Computed values

| Formula | Case | Method | Remark | Result |
|---|---|---|---|---|
| InGaZnO4 in a low-density amorphous state at 5.53 g/cm³ | In atom (bonded to 6 O; 3.62 Å from the defect) at an O vacancy holding two H (charge +2; as one H on metal and a hydroxyl; the missing O was bonded to 2 In and 2 Zn; nearest metals In at 1.9 Å, In at 2.1 Å, Zn at 2.4 Å, Zn at 3.1 Å and Ga at 3.6 Å) | r2SCAN | such values missed their lab check, which had only other elements; a learned potential made the glass | quadrupole coupling C_Q of ¹¹⁵In 122 MHz; field-gradient asymmetry η 0.74 |
| pair of neutral Se and Bi atoms in vacuum | lowest electronic state found, head-on collision, by centre-of-mass energy | scalar-relativistic MP2 | not checked against measurements | distance of closest approach (at 300 eV) 0.960 Å |